ordered Cd0.8Zn0.2Se0.6S0.4 (#5) by B1WC (remark: doubtful: it includes the strain energy of another functional's geometry) -> energy of mixing from Cd4ZnS5 and Cd4ZnSe5 in the I-4 structure 3.305 meV/atom
Cd4ZnSe4S (P1) by HSE06 -> energy of mixing from Cd4ZnS5 and Cd4ZnSe5 in the I-4 structure 2.336 meV/atom
ordered Cd0.8Zn0.2Se0.4S0.6 (#1) by B1WC (remark: doubtful: it includes the strain energy of another functional's geometry) -> energy of mixing from Cd4ZnS5 and Cd4ZnSe5 in the I-4 structure 3.281 meV/atom